Q: What does transition-state theory on optB88-vdW//r2SCAN+rVV10 give for the reaction N-H* + Hf(NEtMe)4 → N-Hf(NEtMe)3* + HNEtMe (Hf(NEtMe)4 = tetrakis(ethylmethylamido)hafnium) at a full inhibitor layer of acetic acid (bound by AcOH + NH2* → C2H3O2* + NH3; 4.3 per nm²), less one molecule per cell, on amorphous Si3N4 with 4.3 NH2 and 4.3 NH per nm² (1.16 nm² cell, gas at 10 Pa) (remark: not checked against measurements; crowded by its periodic images; its edge-sharing tetrahedra may be unusually reactive; one patch of a glass that a learned potential made; the slab has a lower form; with estimated vibrations)?
A: The log10 of the net rate per site in s⁻¹, ignoring competing reactions (150 °C) is -3.5, the log10 of the net rate per site in s⁻¹, ignoring competing reactions (250 °C) is -3.8 and the log10 of the net rate per site in s⁻¹, ignoring competing reactions (350 °C) is -4.1.

Q: What does transition-state theory on optB88-vdW//r2SCAN+rVV10 give for the reaction SiMe3(NHSiMe3) → hmds* + H* (by N-H scission; SiMe3(NHSiMe3) = hexamethyldisilazane) on clean (0001) surface of ruthenium (lateral cell area 1.01 nm², under 10 Pa of gas) (remark: r2SCAN+rVV10 missed its lab check on sticking probabilities; assumes that the H is carried off; with estimated vibrations)?
A: The log10 of the net rate per site in s⁻¹, ignoring competing reactions (150 °C) is -5.7, the log10 of the net rate per site in s⁻¹, ignoring competing reactions (250 °C) is -5.2, the log10 of the net rate per site in s⁻¹, ignoring competing reactions (350 °C) is -4.8 and the log10 of the net rate per site in s⁻¹, ignoring competing reactions (450 °C) is -4.5.

Q: What does transition-state theory on HSE06-D3(BJ)//r2SCAN+rVV10 give for the reaction PH2(tBu) → PH(tBu)* + H* (PH2(tBu) = (tert-butyl)phosphine) on OH-terminated amorphous Al2O3 (7.2 OH nm⁻²) (lateral cell area 1.11 nm², under 10 Pa of gas) (remark: r2SCAN+rVV10 missed its lab check on sticking probabilities; one patch of a glass that a learned potential made; the product can fall back, so it assumes a further step that takes 1 s; the slab has a lower form; with estimated vibrations)?
A: The log10 of the net rate per site in s⁻¹, ignoring competing reactions (150 °C) is -29.6, the log10 of the net rate per site in s⁻¹, ignoring competing reactions (250 °C) is -26.5, the log10 of the net rate per site in s⁻¹, ignoring competing reactions (350 °C) is -24.4 and the log10 of the net rate per site in s⁻¹, ignoring competing reactions (450 °C) is -22.8.

Q: What does transition-state theory on rev-vdW-DF2//r2SCAN+rVV10 give for the reaction O-H* + Ru(EtCp)2 → O-Ru(EtCp)* + EtCpH (Ru(EtCp)2 = bis(ethylcyclopentadienyl)ruthenium) at a full inhibitor layer of dichlorodimethylsilane (bound by SiMe2Cl2 + H* → SiC2H6Cl* + HCl; 2.8 per nm²) on amorphous SiO2 with 4.1 OH per nm² (1.45 nm² cell, gas at 10 Pa) (remark: not checked against measurements; one patch of a glass that a learned potential made; the slab has a lower form; with estimated vibrations)?
A: The log10 of the net rate per site in s⁻¹, ignoring competing reactions (150 °C) is -25.0, the log10 of the net rate per site in s⁻¹, ignoring competing reactions (250 °C) is -20.8 and the log10 of the net rate per site in s⁻¹, ignoring competing reactions (350 °C) is -18.0.